First-principles data

Formula	Case	Theory	Remark	Result
amorphous In-Ga-Zn-O (In:Ga:Zn = 4:2:3)	O atom (bonded to 1 In, 1 Ga and 1 Zn at 1.82 to 2.15 Å), defect-free, melt-quenched sample 6	HSE06 on r2SCAN geometries	such values missed their lab check; a learned potential made the glass	nuclear quadrupole coupling constant C_Q of ¹⁷O 5.46 MHz
amorphous InGaZnO4 generated with a cooling rate of 3 K/ps	O atom (bonded to 1 In, 1 Ga and 1 Zn; 3.06 Å from the defect) at interstitial H (charge -1; as a hydroxyl; nearest metals Zn at 2.3 Å, Ga at 2.3 Å, In at 2.5 Å, Ga at 2.8 Å and In at 2.8 Å)	LAK on r2SCAN geometries	such values missed their lab check; a learned potential made the glass; it may ionize in a larger cell; metals trap two of the electrons, and in HSE06 such forms are almost never as stable as charge +1	nuclear quadrupole coupling constant C_Q of ¹⁷O 5.10 MHz
amorphous ternary oxide containing indium and zinc in a mole ratio of 1 to 2	O atom (bonded to 4 Zn; 2.65 Å from the defect) at an O vacancy holding one H (charge -1; as H on metal; the missing O was bonded to 1 In and 3 Zn; nearest metals In at 1.9 Å, Zn at 1.9 Å, Zn at 2.3 Å, Zn at 2.4 Å and Zn at 3.6 Å)	HSE06 on r2SCAN geometries	such values missed their lab check; a learned potential made the glass; it may ionize in a larger cell; metals trap two of the electrons, and in HSE06 such forms are almost never as stable as charge +1	nuclear quadrupole coupling constant C_Q of ¹⁷O -2.48 MHz
amorphous In-Ga-Zn oxide (In:Ga:Zn = 3:1:1)	O atom (bonded to 2 In and 2 Zn; 3.81 Å from the defect) at an O vacancy (charge +2; the missing O was bonded to 3 In; nearest metals In at 2.1 Å, In at 2.2 Å, In at 2.3 Å, In at 3.2 Å and In at 3.3 Å)	HSE06 on r2SCAN geometries	such values missed their lab check; a learned potential made the glass	nuclear quadrupole coupling constant C_Q of ¹⁷O 2.44 MHz
amorphous In-Ga oxide (In:Ga = 3:1)	O atom (bonded to 3 In and 1 Ga; 3.98 Å from the defect) at interstitial H (charge -1; as H on metal; nearest metals In at 1.9 Å, In at 2.0 Å, Ga at 3.0 Å, In at 3.1 Å and In at 3.4 Å)	HSE06 on r2SCAN geometries	such values missed their lab check; a learned potential made the glass; usually not the lowest form at this charge; includes a lasting rearrangement of the glass	nuclear quadrupole coupling constant C_Q of ¹⁷O -2.71 MHz
amorphous In-Ga-Zn-O (In:Ga:Zn = 1:3:6)	O atom (bonded to 2 In and 1 Zn; 3.17 Å from the defect) at an O vacancy (charge +2; the missing O was bonded to 1 Ga and 3 Zn; nearest metals Zn at 2.2 Å, Ga at 2.5 Å, Zn at 2.6 Å, Zn at 2.7 Å and Zn at 3.4 Å)	LAK on r2SCAN geometries	such values missed their lab check; a learned potential made the glass	nuclear quadrupole coupling constant C_Q of ¹⁷O 5.03 MHz
am-Ga2O3	O atom (bonded to 3 Ga; 3.72 Å from the defect) at interstitial H (charge -1; as H on metal; nearest metals Ga at 1.5 Å, Ga at 2.9 Å, Ga at 2.9 Å, Ga at 3.0 Å and Ga at 3.0 Å)	HSE06 on r2SCAN geometries	such values missed their lab check; a learned potential made the glass; usually not the lowest form at this charge; includes a lasting rearrangement of the glass	nuclear quadrupole coupling constant C_Q of ¹⁷O 4.97 MHz
amorphous ternary oxide containing indium and gallium in a mole ratio of 1 to 1	O atom (bonded to 2 In and 2 Ga; 2.73 Å from the defect) at an O vacancy (charge +2; the missing O was bonded to 1 In and 2 Ga; nearest metals Ga at 2.3 Å, Ga at 2.3 Å, Ga at 2.6 Å, Ga at 2.8 Å and In at 3.1 Å)	DFT (r2SCAN)	such values missed their lab check; a learned potential made the glass	nuclear quadrupole coupling constant C_Q of ¹⁷O 3.58 MHz; EFG asymmetry parameter η 0.81